Calculated properties

1. gas-phase reaction In(tfac) → In + tfac, tfac: trifluoroacetylacetonato: ωB97M-V//PBE0-D3(BJ) (remark: not checked against measurements; spin-orbit coupling is treated only roughly) bond dissociation enthalpy (BDE) at 298 K 385.4 kJ mol⁻¹, Gibbs free energy change of the reaction at 298 K and 1 bar 345 kJ mol⁻¹, Gibbs free energy change of the reaction at 500 K and 1 bar 317 kJ mol⁻¹, Gibbs free energy change of the reaction at 700 K and 1 bar 289 kJ mol⁻¹
2. α-Ti, magnesium–vacancy pair moving on the titanium sublattice, path: the lowest for long-range travel within one plane: DFT (r2SCAN) migration energy barrier 0.58 eV
3. cubic GaP (F-43m, no. 216), intrinsic-type stacking fault on the (111) plane, under 2% tensile biaxial strain in the plane: HSE06 on r²SCAN geometries (remark: not checked against measurements) fault energy per unit area 53.1 mJ/m²
4. gaseous In(NCO)3, name: tris(isocyanato)indium: ωB97M-V//ωB97X-D3(BJ) E(cation, optimized) − E(cation, neutral geometry) -0.80 eV, anion energy change on optimisation from the neutral molecule's geometry -1.87 eV
5. gas-phase electron-impact dissociative ionization NbCl₅(AsH₃) + e⁻ → Cl⁺ + NbCl₄(AsH₃) + 2e⁻: B2GP-PLYP-D3(BJ)//ωB97X-D3(BJ) (remark: not checked against measurements) minimum energy thermochemically required for the reaction at 0 K 15.95 eV
6. H-terminated Si(100)-(2×1) with one H per dimer atom, reaction Si-H* + HfBr4 → Si-HfBr3* + HBr (ligand exchange on a hydrogen-ended surface), 1.18 nm² cell: transition-state theory on RPBE//r²SCAN+rVV10 (remark: not checked against measurements; the products lie above the transition state) log10 of the rate in s⁻¹ per unoccupied site for gas-phase reactant at 1 Torr crossing the barrier at 100 °C -31.0, log10 of the rate in s⁻¹ per unoccupied site for gas-phase reactant at 1 Torr crossing the barrier at 200 °C -24.1, log10 of the rate in s⁻¹ per unoccupied site for gas-phase reactant at 1 Torr crossing the barrier at 300 °C -19.7, log10 of the rate in s⁻¹ per unoccupied site for gas-phase reactant at 1 Torr crossing the barrier at 400 °C -16.5
7. amorphous mixed oxide of indium, gallium and zinc in the atomic proportions 1:1:2, Zn atom (bonded to 5 O; 3.93 Å from the defect) at an O vacancy (charge 0; the missing O was bonded to 2 In and 2 Zn; nearest metals Zn at 1.7 Å, In at 1.8 Å, In at 2.5 Å, Zn at 2.6 Å and Zn at 3.5 Å): HSE06 on r²SCAN geometries (remark: such values missed their lab check; a learned potential made the glass) zinc-67 quadrupolar coupling C_Q -21.2 MHz
8. gaseous V(OiPr)⁻, quartet, anion of: isopropoxovanadium: ωB97X-D3(BJ) zero point energy (ZPE) 2.643 eV
9. bare Si0.5Ge0.5(100), with buckled dimers (p(2×2)), O atom (bonded to H and C, and to Si of the surface) of intact adsorbed MeOH, coverage 0.82 per nm²: r²SCAN ΔSCF on r²SCAN+rVV10 geometries (remark: not checked against measurements; one random arrangement of the alloy) initial-state part of the O 1s shift (relative to O bonded to H and C in gaseous MeOH) 3.78 eV
10. low-density a-InGaZnO₄ (ρ = 4.75 g/cm³), In atom (bonded to 5 O; 3.81 Å from the defect) at an O vacancy holding one H (charge -1; as H on metal; the missing O was bonded to 3 In; nearest metals In at 1.6 Å, In at 1.9 Å, In at 2.1 Å, Zn at 3.0 Å and Zn at 3.3 Å): HSE06 on r²SCAN geometries (remark: such values missed their lab check, which had only other elements; a learned potential made the glass; it may ionize in a larger cell; metals trap two of the electrons, and in HSE06 such forms are almost never as stable as charge +1) QCC C_Q for In-115 491 MHz
11. a-In-Zn-O (cation ratio In:Zn = 1:2), In atom (neighbours O at 2.12, 2.13, 2.13, 2.15 and 2.16 Å; nearest metal Zn at 2.93 Å; 2.58 Å from the defect) at an O vacancy (charge +1; the missing O was bonded to 2 In and 2 Zn; nearest metals Zn at 2.1 Å, Zn at 2.2 Å, In at 2.3 Å, In at 2.6 Å and Zn at 3.3 Å): HSE06 on r²SCAN geometries (remark: a learned potential made the glass; it may ionize in a larger cell; this form is never the stable one in HSE06) Ns↑ − Ns↓ in the atom's PAW sphere 0.002 electrons, p contribution to the atom's net spin in its projector augmented-wave (PAW) sphere 0.001 electrons, atomic d spin population ρd within the PAW radius 0.000 electrons
12. gaseous TeHCl, name: chlorohydridotellurium: binary-encounter-Bethe (BEB) theory on Hartree-Fock orbitals with an ωB97M-V threshold (remark: not checked against measurements) electron-impact TICS at 70 eV 8.59 Å², electron-impact TICS at 100 eV 7.95 Å², electron-impact TICS at 200 eV 5.87 Å², electron-impact TICS at 500 eV 3.25 Å², electron-impact TICS at 1000 eV 1.92 Å²
13. PbF₂ in its bulk form (Fm-3m), etch reaction PbF2(s) + 2 Hhfac(g) → Pb(hfac)2(g) + 2 HF(g): r²SCAN+rVV10 energy of the overall reaction per atom removed 1.75 eV
14. Ge in place of Ga at the 180° domain wall on (10-10) in wurtzite GaN, the zigzag inversion boundary IDB*, charge +1, one defect per 99 Å² of wall, wall moving held flat: HSE06 on r²SCAN+rVV10 geometries (remark: not checked against measurements; uncorrected for its images' field, which can attract the wall) ΔE‡ of the domain-wall step through the defect, easier direction 3.567 eV, activation energy for the domain wall to step through the defect (harder direction) 3.708 eV, ΔE_barrier for the DW to pass the defect, overall, easier direction 3.603 eV, overall activation energy for the domain wall to cross the defect, harder direction 3.708 eV
15. otherwise H-covered 4H-SiC(000-1) with bilayer steps, reaction SiCl2(g) + CH3* → CH2(SiHCl2)* (insertion in a surface bond) at a surface Si atom at a step's edge, a neighbouring Si bears H, 2.62 nm² cell: transition-state theory on HSE06-D3(BJ)//r²SCAN+rVV10 (remark: not checked against measurements) log10 of the rate in s⁻¹ per unoccupied site for gas-phase reactant at 1 Torr crossing the barrier at 1100 °C -3.4, log10 of the rate in s⁻¹ per unoccupied site for gas-phase reactant at 1 Torr crossing the barrier at 1350 °C -2.5, log10 of the rate in s⁻¹ per unoccupied site for gas-phase reactant at 1 Torr crossing the barrier at 1600 °C -1.9, lg(k/s⁻¹), adsorbed state → TS, at 1100 °C 4.5, lg(k/s⁻¹), adsorbed state → TS, at 1350 °C 5.8, lg(k/s⁻¹), adsorbed state → TS, at 1600 °C 6.7
16. gas-phase reaction CdF → Cd + F: PBE0-D3(BJ) Cd-F internuclear distance to the outgoing ligand in the undissociated reactant 1.993 Å, total Wiberg-Mayer bond order to the leaving ligand 0.38, relaxed stretching force constant of the bond being broken 250 N/m, Bader fragment charge of the leaving ligand before dissociation -0.71 e, non-ZPE-corrected dissociation energy to fragments in their unrelaxed geometries 248 kJ mol⁻¹
17. gas-phase dissociative ionization e⁻ + CuH(acac) → CuH + acac⁺ (rearranged) + 2 e⁻, acac: acetylacetonato: B2GP-PLYP-D3(BJ)//ωB97X-D3(BJ) (remark: not checked against measurements) minimum energy thermochemically required for the reaction at 0 K 10.44 eV
18. the Al-terminated θ-CuAl2(110) / Si-terminated fluorite CoSi2(111) junction, listed from the bottom up, matched at 4:7 surface cells, strained by up to 1.8%, each crystal's close-packed rows turned from the last one's by 9°: r²SCAN + Landauer transport (remark: this method missed its lab check on sharp joins of pure metals; an idealized interface; may not be converged; a lower structure may exist) resistance-area product 2.08 fΩ m², mean electron reflection coefficient for incidence from the bottom CuAl₂ layer 66.0 %, R̄ for electrons incident from the upper CoSi₂ 62.8 %, G/A (Landauer) 0.3090 ×10¹⁵ S/m²
19. gaseous NHMe, name: methylaminyl radical: binary-encounter-Bethe (BEB) theory on Hartree-Fock orbitals with an ωB97M-V threshold (remark: not checked against measurements; its ionization threshold is unsure) position of the maximum in the electron ionisation cross-section 80 eV
20. anatase TiO₂ (I4₁/amd, no. 141), copper on the titanium site, charge +2, spin 5/2, about Cs symmetry, nucleus: O with 3 Ti at 1.91 to 2.03 Å, 3.88 Å from the atom with the most spin, mean of 2 alike: hybrid DFT (HSE06) (remark: a lower, rearranged state exists) ¹⁷O HFC principal value Aii (lowest in magnitude) -0.46 MHz, intermediate-magnitude principal value of the ¹⁷O hyperfine tensor -0.95 MHz, ¹⁷O principal hyperfine coupling constant (largest in magnitude) -5.57 MHz, core spin-polarisation contribution to A_iso(¹⁷O) 1.49 MHz
21. NH3 adsorbed on Ru(0001) precovered with 1.3 dmbd per nm², 1.59 nm² cell, dmbd: 2,3-dimethylbutadiene: optB88-vdW//rev-vdW-DF2 (remark: the same calculation in rev-vdW-DF2 missed its lab check on clean surfaces) adsorption energy ΔE_ads (exothermic negative) -0.91 eV
22. interstitial H in the near-interface region of the Al₂O₃/GaN(0001) system, 4.6 Å into the amorphous Al2O3 from interface 2, the N face, (000-1), of GaN against Al2O3, bonded to 1 O at charge +1, bonded to 1 Al at charge -1: hybrid DFT (HSE06) (remark: one site in one model; one charge is only metastable; its depth differs with its charge; this method missed its lab check) defect transition level (+1/0) above EV of GaN 4.62 eV, distance below the GaN CBM of the Fermi level at which charge states +1 and 0 have equal formation energy -1.41 eV, thermodynamic charge-state transition energy (+1/0) measured from the valence band top of amorphous Al₂O₃ 5.58 eV, energy from the +1/0 transition level up to the amorphous Al₂O₃ CBM -0.14 eV
23. gaseous tris(ethylcyclopentadienyl)yttrium (Y(EtCp)3), C atom (bonded to H, 2 C and Y; C-C 1.41 to 1.42 Å, C-Y 2.65 Å; one of 6 alike), isolated molecule: r²SCAN ΔSCF on r²SCAN+rVV10 geometries (remark: its lab check passed, but lacked some of these elements) C 1s core ionization energy (vacuum-level reference, calibrated using one measured peak) 289.36 eV, XPS chemical shift of C 1s vs. C bonded to 4 H in CH₄(g) -1.48 eV, C 1s CLS in the initial-state approximation, relative to C bonded to 4 H in an isolated CH₄ molecule 0.36 eV, screening contribution to the C 1s binding energy shift with respect to C bound to 4 H atoms in gaseous CH₄ -1.84 eV
24. Ag single atom + V_S(top) in free-standing 1T-ZrS₂ monolayer, where it lands from below: r²SCAN+rVV10 Ag Bader charge 0.53 e, nearest-neighbour Ag–S distance 2.53 Å
25. gas-phase reaction SnH3Cl → SnH2 + HCl: ωB97M-V//PBE0-D3(BJ) (remark: not checked against measurements) reaction enthalpy at 298 K 161.9 kJ mol⁻¹, Gibbs free energy change of the reaction at 298 K and 1 bar 120 kJ mol⁻¹, Gibbs free energy change of the reaction at 500 K and 1 bar 92 kJ mol⁻¹, Gibbs free energy change of the reaction at 700 K and 1 bar 64 kJ mol⁻¹
26. methylated amorphous SiO2 (a model of SiOCH), with 2.8 Si-CH3 and 1.4 OH per nm², Mo(CO)6 adsorbed, 1.45 nm² cell, gas at 10 Pa: transition-state theory on optB88-vdW//r²SCAN+rVV10 (remark: not checked against measurements; one patch of a glass that a learned potential made; the slab may have a lower form) log10 θ_mol,eq (fractional, non-reactive) at 250 °C -6.6
27. gaseous AlCl2(NSi2H6)⁻, doublet, anion of: dichloro(disilylamido)aluminium: ωB97X-D3(BJ) highest Hirshfeld spin population among the chlorine atoms 0.08, Hirshfeld spin population on the disilylamido ligand 0.11
28. Mo(NH)F₃* decomposition to Mo(NH)F₂* + F* over Mo/N-terminated β-Mo₂N(001): rev-vdW-DF2 (remark: this method puts whole depositions too far uphill) surface reaction energy ΔE, each adsorbate in its own cell 0.45 eV
29. the gas-phase dissociative ionization e⁻ + InMe(SMe) → In(SMe) + CH3⁺ + 2 e⁻: B2GP-PLYP-D3(BJ)//ωB97X-D3(BJ) (remark: not checked against measurements) minimum energy thermochemically required for the reaction at 0 K 10.54 eV
30. gaseous MoBr2(CO)4, name: dibromotetracarbonylmolybdenum: PBE0-D3(BJ)//ωB97X-D3(BJ) (remark: not checked against measurements) first vertical ionization energy 8.16 eV, ionization energy (adiabatic) 8.05 eV, vertical electron affinity EA_v 2.48 eV, EA (adiabatic) 3.26 eV, anion vertical electron detachment energy (VEDE) 3.87 eV
31. otherwise H-passivated Ge(001)-2×1 surface, reaction Ge2H6(g) → Ge2H5* + H* (dissociative adsorption) at the two atoms of one dimer (bare Ge and bare Ge), 2.56 nm² cell: transition-state theory on rev-vdW-DF2//r²SCAN+rVV10 (remark: r2SCAN+rVV10 missed its lab check on barriers) log10 of the rate in s⁻¹ per unoccupied site for gas-phase reactant at 1 Torr crossing the barrier at 300 °C 0.0, log10 of the rate in s⁻¹ per unoccupied site for gas-phase reactant at 1 Torr crossing the barrier at 400 °C 0.2, log10 of the rate in s⁻¹ per unoccupied site for gas-phase reactant at 1 Torr crossing the barrier at 500 °C 0.4, lg(k/s⁻¹), adsorbed state → TS, at 300 °C 7.3, lg(k/s⁻¹), adsorbed state → TS, at 400 °C 8.0, lg(k/s⁻¹), adsorbed state → TS, at 500 °C 8.6
32. reaction RhCp(CO)2* + O* → RhCp(CO)* + CO2* on Rh(211): harmonic transition-state theory on r²SCAN+rVV10//rev-vdW-DF2 (remark: the same calculation in rev-vdW-DF2 missed its lab check on barriers; a bond is so stretched that an adsorbate may be little more than its pieces; the saddle is only one stage's, and another may be higher; the barrier may be far too high, as the path may not begin at the reactant's lowest pose; DFT didn't follow the whole path; the slab's lower magnetic state isn't used) 200 °C forward rate constant per site at unit coverages, log10(k/s⁻¹) -3.9, 300 °C forward rate constant per site at unit coverages, log10(k/s⁻¹) -1.0, 400 °C forward rate constant per site at unit coverages, log10(k/s⁻¹) 1.0